Formula, Symmetry, Functional, Result
MgPtGa5, P4/mmm, DFT (r2SCAN), field gradient Vzz (Pt) 5.70 ×10²¹ V/m²; field gradient's asymmetry (Pt) 0.00
HgTl2I8, "C2/m, No. 12", r²SCAN+rVV10, field gradient Vzz (Hg) 13.1 ×10²¹ V/m²; field gradient's asymmetry (Hg) 0.03; quadrupole coupling size (Hg) 123 MHz; highest NQR line (Hg) 61.4 MHz
IrCaGe, "P2_1/c, No. 14", DFT (r2SCAN), field gradient Vzz (Ir) 18.0 ×10²¹ V/m²; field gradient's asymmetry (Ir) 0.87
Pd8PtIn2, C2/m, DFT (r2SCAN), field gradient Vzz (Pt) -4.01 ×10²¹ V/m²; field gradient's asymmetry (Pt) 0.26
Hg2UF6, P-31m, r²SCAN+rVV10, field gradient Vzz (Hg) 2.04 ×10²¹ V/m²; field gradient's asymmetry (Hg) 0.00; quadrupole coupling size (Hg) 19.1 MHz; highest NQR line (Hg) 9.56 MHz
RhBaSi, "P4/nmm, No. 129", r²SCAN+rVV10, field gradient Vzz (Ba) -8.26 ×10²¹ V/m²; quadrupole coupling size (Ba) 47.1 MHz; highest NQR line (Ba) 23.6 MHz; field gradient Vzz (Rh) 1.54 ×10²¹ V/m²; field gradient Vzz (Si) -0.13 ×10²¹ V/m²
Cu2Au2In, C2/m, DFT (r2SCAN), field gradient Vzz (Au) -5.15 ×10²¹ V/m²; field gradient's asymmetry (Au) 0.41
AuCa8As5, "I-4, No. 82", r²SCAN+rVV10, field gradient Vzz (Au) -3.71 ×10²¹ V/m²; field gradient's asymmetry (Au) 0.00; quadrupole coupling size (Au) 49.0 MHz; highest NQR line (Au) 24.5 MHz
OsRb2Br4Cl2, "C2/m, No. 12", r²SCAN+rVV10, field gradient Vzz (Os) 23.0 ×10²¹ V/m²; field gradient's asymmetry (Os) 0.22
Pt6NiCr, "P4/mmm, No. 123", DFT (r2SCAN), field gradient Vzz (Cr) 0.29 ×10²¹ V/m²; field gradient's asymmetry (Cr) 0.00; quadrupole coupling size (Cr) 1.04 MHz; highest NQR line (Cr) 0.518 MHz
IrRh5La8, "I-4, No. 82", DFT (r2SCAN), field gradient Vzz (Ir) -29.9 ×10²¹ V/m²; field gradient's asymmetry (Ir) 0.00; quadrupole coupling size (Ir) 590 MHz; highest NQR line (Ir) 295 MHz
PtPdB, "Pmn2_1, No. 31", DFT (r2SCAN), field gradient Vzz (Pt) 13.6 ×10²¹ V/m²; field gradient's asymmetry (Pt) 0.90